{"compound": "(100) tetragonal CsKPdH4 surface", "space_group": "I-4m2, no. 119", "system": "15.2 Å thick film", "method": "r2SCAN+D3(BJ)-ATM", "remark": "doubtful: it includes the strain energy of another functional's geometry", "surface energy [J/m²]": 0.20}
{"compound": "(100) orthorhombic BaGeO3 surface", "space_group": "P2_12_12_1, no. 19", "system": "4.6 Å thick film", "method": "DFT-HSE06", "VBM depth below vacuum [eV]": 6.81}
{"compound": "GaAl2BP4", "space_group": "P3m1", "system": "(11-20) surface, 7.4 Å film", "method": "DFT-PBEsol", "surface energy [J/m²]": 0.62}
{"compound": "cubic PtCo3Al4", "space_group": "Im-3m, no. 229", "method": "DFT-HSE06", "remark": "doubtful: it includes the strain energy of another functional's geometry", "formation energy [eV atom⁻¹]": -0.72}
{"compound": "(100) tetragonal Hf2In5 surface", "space_group": "P4/mbm, no. 127", "system": "15.3 Å thick film", "method": "optB86b-vdW", "density of states within about 0.2 eV of the Fermi energy [states/eV per atom]": 0.760}
{"compound": "tetragonal BaMgAg", "space_group": "P4/nmm, no. 129", "method": "DFT-HSE06", "theoretical bandgap energy [eV]": 0.00}
{"compound": "CsF2", "system": "thin (001)-oriented layer, thickness ~11 Å, Br replacing the outermost F atoms", "method": "DFT-HSE06", "remark": "doubtful: the average over energy may be far from the value at the Fermi level itself, and can even change the other way", "density of states within about 0.2 eV of the Fermi energy [states/eV per atom]": 1.083}
{"compound": "monoclinic Ga6AlBAs8", "space_group": "Pm, no. 6", "system": "neutral H interstitial defect, 32-atom simulation cell", "method": "r2SCAN+D3(BJ)", "remark": "doubtful", "net spin magnetization integrated over the cell [μB]": 0.333, "maximum site-projected spin moment [μB]": 0.093}
{"compound": "trigonal CsZnInCl6", "space_group": "P312, no. 149", "method": "r2SCAN+SOC", "effective mass of electrons [m_e]": 0.77}
{"compound": "monoclinic TiMoGe4", "space_group": "C2/m, no. 12", "system": "Zr-for-Ti substitution, 1 in every 6 substituted", "method": "MACE-MPA-0 (machine-learned potential)", "substitution energy [eV]": -0.27}
{"compound": "orthorhombic Cu2CdSiS4", "space_group": "Pmn2_1, no. 31", "system": "As-for-Si substitution, 1 in every 4 substituted", "method": "r2SCAN+rVV10", "net spin magnetization integrated over the cell [μB]": 0.995, "maximum site-projected spin moment [μB]": 0.136}
{"compound": "(100) orthorhombic In2S3 surface", "space_group": "Imm2, no. 44", "system": "11.8 Å thick film", "method": "DFT-r2SCAN", "VBM depth below vacuum [eV]": 6.64}
{"compound": "monoclinic Ti2Co3IrPt2", "space_group": "C2/m, no. 12", "method": "MACE-MPA-0 (machine-learned potential)", "bulk modulus B [GPa]": 241}
{"compound": "orthorhombic VZnHgGa", "space_group": "Pmmm, no. 47", "method": "DFT-HSE06", "bulk modulus B [GPa]": 121}
{"compound": "BaGa2O4", "space_group": "P6322", "method": "DFT-HSE06", "formation energy [eV atom⁻¹]": -2.29}
{"compound": "orthorhombic Ta5Re6Si", "space_group": "Cmmm, no. 65", "method": "LDA (VWN)", "density of states within about 0.4 eV of the Fermi energy [states/eV per atom]": 0.444}
{"compound": "orthorhombic CsRbPdS2", "space_group": "Imm2, no. 44", "method": "DFT-PBEsol", "mean atomic volume [Å3/atom]": 26.9}
{"compound": "rhombohedral Sc4RhPd2Ag", "space_group": "R-3m, no. 166", "method": "optB88-vdW", "remark": "doubtful: it includes the strain energy of another functional's geometry", "formation energy [eV atom⁻¹]": -0.83}
{"compound": "orthorhombic Co3Ni5", "space_group": "Cmmm, no. 65", "method": "DFT-PBEsol", "unit-cell edge length a [Å]": 6.893, "unit cell dimension b [Å]": 7.008, "unit-cell parameter c [Å]": 3.444}
{"compound": "(110) tetragonal Ti5Ru surface", "space_group": "P4/mmm, no. 123", "system": "8.5 Å thick film", "method": "DFT-PBEsol", "surface energy [J/m²]": 1.96}
{"compound": "monoclinic Ca4LaB3O10", "space_group": "Cm, no. 8", "system": "Cl-for-O substitution (site 2 of 6), 1 in every 20 substituted", "method": "PBEsol+D3(BJ)", "net spin magnetization integrated over the cell [μB]": 1, "maximum site-projected spin moment [μB]": 0.513}
{"compound": "Mg2Zn3SSe4", "space_group": "Imm2", "system": "(010) surface, 8.1 Å film", "method": "DFT-HSE06", "average nearest-neighbour interatomic distance [Å]": 2.420, "height difference between the highest and lowest nuclei in the film [Å]": 6.523, "shortest interatomic distance [Å]": 2.306}
{"compound": "PdNi6", "space_group": "I4/mmm", "method": "rMS-RPBEl", "density of states within about 0.4 eV of the Fermi energy [states/eV per atom]": 1.200, "near-EF spin polarization [%]": -70.46, "maximum site-projected spin moment [μB]": 0.775}
{"compound": "tetragonal Hf4ZrCu", "space_group": "P4/mmm, no. 123", "system": "Ti-for-Zr substitution, 1 in every 4 substituted", "method": "SOGGA", "remark": "doubtful: it includes the strain energy of another functional's geometry", "substitution energy [eV]": 0.24}
{"compound": "tetragonal Mg4LaIr2", "space_group": "P4_2/mnm, no. 136", "method": "DFT-PBEsol", "remark": "without LO-TO splitting", "highest phonon wavenumber at q = 0 (without LO–TO splitting) [cm⁻¹]": 344}
{"compound": "(001) rock-salt ThC surface", "space_group": "Fm-3m, no. 225", "system": "10.6 Å thick film", "method": "DFT-PBEsol", "work function Φ [eV]": 2.91}
{"compound": "ferroelectric LiNbO3", "space_group": "R3c, no. 161", "system": "Ir-for-Nb substitution, 1 in every 8 substituted", "method": "DFT-HSE06", "theoretical widest band gap in the vicinity of the Fermi level [eV]": 1.382, "theoretical gap between the highest occupied and lowest unoccupied levels [eV]": 1.145, "net spin magnetization integrated over the cell [μB]": 2, "maximum site-projected spin moment [μB]": 1.213, "experimental value": "undoped LiNbO3 (R3c): optical gap 3.9 eV (single crystal)"}
{"compound": "tetragonal CaMg4La5", "space_group": "P4/mmm, no. 123", "method": "DFT-HSE06", "remark": "doubtful: it includes the strain energy of another functional's geometry", "formation energy [eV atom⁻¹]": -0.12}
{"compound": "(11-20) hexagonal CuTiGe surface", "space_group": "P6_3mc, no. 186", "system": "4.1 Å thick film", "method": "DFT-r2SCAN", "average nearest-neighbour interatomic distance [Å]": 2.566, "height difference between the highest and lowest nuclei in the film [Å]": 2.451, "shortest interatomic distance [Å]": 2.556}
{"compound": "(100) orthorhombic V5Ir surface", "space_group": "Cmmm, no. 65", "system": "4.3 Å thick film", "method": "DFT-PBEsol", "theoretical bandgap energy [eV]": 0.00}
{"compound": "rhombohedral Mg3MoO6", "space_group": "R-3, no. 148", "system": "neutral interstitial Mg, 40-atom simulation cell", "method": "DFT-PBEsol", "remark": "doubtful: differences from other cells or methods may come from unequal k-meshes, smearings or other settings", "maximum site-projected spin moment [μB]": 0.422}
{"compound": "Ba2SrRuO6", "space_group": "I4/m", "system": "N substituting for O (6-fold site), 1 in 24", "method": "DFT-HSE06", "remark": "not the ground state", "substitution energy [eV]": 3.73}